According to transition-state theory on optB88-vdW//r2SCAN+rVV10, the reaction O-H* + MoF6 → O-MoF5* + HF at a full inhibitor layer of acetic acid (bound by AcOH + OH* → C2H3O2* + H2O; 3.4 per nm²), less one molecule per cell, on amorphous SiO2 with 4.1 OH per nm² (1.45 nm² cell, gas at 10 Pa) (remark: not checked against measurements; one patch of a glass that a learned potential made; the slab has a lower form; with estimated vibrations) has a log10 of the net rate per site in s⁻¹, ignoring competing reactions (250 °C) of -4.2, a log10 of the net rate per site in s⁻¹, ignoring competing reactions (400 °C) of -3.2 and a log10 of the net rate per site in s⁻¹, ignoring competing reactions (550 °C) of -2.6.

According to transition-state theory on rev-vdW-DF2//r2SCAN+rVV10, the reaction HfCp(OMe)3 → C8H13HfO3* + H* (by C-H scission; HfCp(OMe)3 = (cyclopentadienyl)trimethoxohafnium) at a full inhibitor layer of butanethiol (bound by BuSH → C4H9S* + ½ H2; 5.7 per nm²), less one molecule per cell, on bare Ru(0001) slab (1.57 nm² supercell, gas pressure 10 Pa) (remark: not checked against measurements; an unconfirmed saddle; assumes that the H is carried off; with estimated vibrations) has a log10 of the net rate per site in s⁻¹, ignoring competing reactions (150 °C) of -17.0, a log10 of the net rate per site in s⁻¹, ignoring competing reactions (250 °C) of -14.9 and a log10 of the net rate per site in s⁻¹, ignoring competing reactions (350 °C) of -13.5.

According to transition-state theory on ωB97M-V//r2SCAN+rVV10, the reaction HCOOH → O2CH* + H* (by O-H scission) on amorphous HfO2 with 6.7 OH per nm² (1.19 nm² cell, gas at 10 Pa) (remark: r2SCAN+rVV10 missed its lab check on sticking probabilities; one patch of a glass that a learned potential made; other bonds change too; the product can fall back, so it assumes a further step that takes 1 s; the saddle may be that of another motion; with estimated vibrations) has a log10 of the net rate per site in s⁻¹, ignoring competing reactions (150 °C) of 3.2, a log10 of the net rate per site in s⁻¹, ignoring competing reactions (250 °C) of 0.7, a log10 of the net rate per site in s⁻¹, ignoring competing reactions (350 °C) of -1.5 and a log10 of the net rate per site in s⁻¹, ignoring competing reactions (450 °C) of -3.2.

At the transition-state theory on HSE06-D3(BJ)//r2SCAN+rVV10 level, the reaction C2H3O2* + H2 → AcOH + H* at a full inhibitor layer of acetic acid (bound by AcOH + NH2* → C2H3O2* + NH3; 4.3 per nm²) on a-Si3N4 with 4.3 NH2/nm² and 4.3 NH/nm² (1.16 nm² supercell, gas pressure 10 Pa) (remark: r2SCAN+rVV10 missed its lab check on layers' densities and losses; its edge-sharing tetrahedra may be unusually reactive; one patch of a glass that a learned potential made; the loss may only thin the layer; the slab has a lower form) shows a log10 of the net rate per site in s⁻¹, ignoring competing reactions (150 °C) of -21.8, a log10 of the net rate per site in s⁻¹, ignoring competing reactions (250 °C) of -17.4, a log10 of the net rate per site in s⁻¹, ignoring competing reactions (350 °C) of -14.3 and a log10 of the net rate per site in s⁻¹, ignoring competing reactions (450 °C) of -12.1.

At the transition-state theory on r2SCAN+rVV10 level, the reaction Mo(NMe2)3* + H2 → MoH(NMe2)2* + HNMe2 on amorphous Al2O3 (7.2 OH per nm²) with Mo(NMe2)4 chemisorbed at a surface O-H site as O-Mo(NMe2)3* after loss of one dimethylamine molecule (1.11 nm² supercell, gas pressure 10 Pa) (remark: not checked against measurements; a spin crossing wasn't calculated; a structure isn't fully relaxed; its electronic state is in doubt; one patch of a glass that a learned potential made; the path was followed in a higher electronic state; the precursor's own reaction is doubtful; the slab has a lower form) shows a log10 of the net rate per site in s⁻¹, ignoring competing reactions (150 °C) of -4.1, a log10 of the net rate per site in s⁻¹, ignoring competing reactions (250 °C) of -2.8, a log10 of the net rate per site in s⁻¹, ignoring competing reactions (350 °C) of -1.9 and a log10 of the net rate per site in s⁻¹, ignoring competing reactions (450 °C) of -1.2.

At the transition-state theory on ωB97M-V//r2SCAN+rVV10 level, the reaction O-H* + MoO2Cl2 → O-MoO2Cl* + HCl at a full inhibitor layer of ethanol (bound by EtOH + OH* → C2H5O* + H2O; 3.4 per nm²), less one molecule per cell, on W native oxide, modeled as a-WO3 with 4.1 OH/nm² (1.46 nm² supercell, gas pressure 10 Pa) (remark: not checked against measurements; from a constrained structure, not a true saddle; one patch of a glass that a learned potential made; with estimated vibrations) shows a log10 of the net rate per site in s⁻¹, ignoring competing reactions (250 °C) of -2.7, a log10 of the net rate per site in s⁻¹, ignoring competing reactions (400 °C) of -2.3 and a log10 of the net rate per site in s⁻¹, ignoring competing reactions (550 °C) of -2.0.

At the transition-state theory on rev-vdW-DF2//r2SCAN+rVV10 level, the reaction [C5H7O2]* + Ru(EtCp)2 → EtCp* + [C5H7O2]Ru(EtCp)* (Ru(EtCp)2 = bis(ethylcyclopentadienyl)ruthenium) at a full inhibitor layer of acetylacetone (enol) (bound by Hacac → C5H7O2* + ½ H2; 2.7 per nm²) on bare W(110) slab (1.48 nm² supercell, gas pressure 10 Pa) (remark: not checked against measurements; from a constrained structure, not a true saddle; the final products' energy is unknown; with estimated vibrations) shows a log10 of the net rate per site in s⁻¹, ignoring competing reactions (150 °C) of -56.2, a log10 of the net rate per site in s⁻¹, ignoring competing reactions (250 °C) of -45.8 and a log10 of the net rate per site in s⁻¹, ignoring competing reactions (350 °C) of -38.7.